Calculated properties

[r²SCAN+rVV10] amorphous Sn71Ga16Zn13 oxide (remark: a learned potential made the glass; this method failed its lab check; its conductivities tend to be low): Allen–Feldman thermal conductivity κAF at T = 600 K = 0.920 W/(m·K)
[r²SCAN+rVV10] glassy HfAlZrSiOx (Hf:Al:Zr:Si = 60:16:16:8) (remark: a learned potential made the glass; this method failed its lab check; its conductivities tend to be low): Allen–Feldman thermal conductivity κAF at T = 600 K = 1.01 W/(m·K)